We ran r2SCAN+rVV10 on orthorhombic BiCa3Te [Cmce] and found that its effective mass of electrons is 0.68 mₑ.
When tetragonal BaK2GeSe4 [I-42m] is calculated with r2SCAN+rVV10, the mean Bader basin volume V_Bader of K is 20.9 Å³, the mean Bader basin volume V_Bader of Ba is 28.4 Å³, the mean Bader basin volume V_Bader of Ge is 15.9 Å³ and the mean Bader basin volume V_Bader of Se is 37.8 Å³.
When rhombohedral Al4AuYGe2 [R-3m] is calculated with r2SCAN, the 4d-projected local density of states at the Fermi level per eV per yttrium atom is 0.47, the 5d-projected local density of states at the Fermi level per eV per gold atom is 0.022, the 3p-projected local density of states at the Fermi level per eV per aluminum atom is 0.11, the 4s-projected local density of states at the Fermi level per eV per germanium atom is 0.013 and the 4p-projected local density of states at the Fermi level per eV per germanium atom is 0.12.
When monoclinic IrAgTlF6 [C2] is calculated with r2SCAN, the formation energy from the elements is -1.7 eV/atom.
When hexagonal Al3PdLa2 [P6_3/mmc] is calculated with r2SCAN, the unscreened intraband plasma energy is 3.43 eV, the minimum unscreened plasma energy over polarizations is 3.11 eV, the lowest plasmon energy is 12.55 eV, the localised surface plasmon Q factor (−ε1/ε2) for 633 nm light is 0.09, the solar absorptance of an opaque sample is 38 % and the visible light transmittance of a 10 nm film is 19 %.
When MnScInS3 [Pnma] is calculated with r2SCAN, the EFG tensor eigenvalue Vzz for Mn is -6.90 ×10²¹ V/m², the EFG asymmetry (Mn) is 0.08, the abs(CQ) for Mn is 55.1 MHz, the highest-frequency Mn NQR line is 16.5 MHz, the EFG tensor eigenvalue Vzz for Sc is -0.69 ×10²¹ V/m² and the EFG asymmetry (Sc) is 0.53.
When monoclinic SnURb2Se4 [P2/m] is calculated with r2SCAN+rVV10 shifted to the HSE06 gap, the zero-frequency electronic refractive index is 2.52, the electronic part of the relative permittivity (εel) is 6.37, the refractive index at 589 nm is 2.96, the static electronic birefringence is 0.351, the 589 nm birefringence is 0.717 and the energy at which direct absorption first reaches 1 per micrometre is 2.01 eV.
We ran r2SCAN on tetragonal Ni2NdSb2 [I4/mmm] and found that its Sb 5p orbital occupancy per atom is 3.6 and its barycentre of the filled part of the Sb 5p band referenced to the Fermi energy is -4.19 eV.
When triclinic CuPt2Ni7 [P-1] is calculated with r2SCAN, the elastic stiffness constant C44 is 95.2 GPa, the elastic stiffness constant C55 is 97.2 GPa, the elastic stiffness constant C66 is 82.3 GPa, the elastic stiffness constant C14 is 12.1 GPa, the elastic stiffness constant C15 is 6.3 GPa and the elastic stiffness constant C16 is -33.2 GPa.
We ran r2SCAN on trigonal PtRaAsO6 [P312] and found that its on-site magnetic moment m_Pt is 0.29 μ_B.
We ran HSE06 on monoclinic Cu3CaBa2F14 [C2/c] and found that its calculated Eg is 2.0 eV.
When tetragonal lanthanum gallate (LaGaO3) [I4/mcm] is calculated with r2SCAN, the splitting of the top two valence bands is 0.32 eV.